{"formula": "Ti₂Mn₂Co₂SnGe", "sg": "No. 115", "xc": "HSEsol", "remark": "doubtful: it includes the strain energy of another functional's geometry", "mixing energy relative to TiMnCoGe and TiMnCoSn in the F-43m structure [meV atom⁻¹]": 21.45}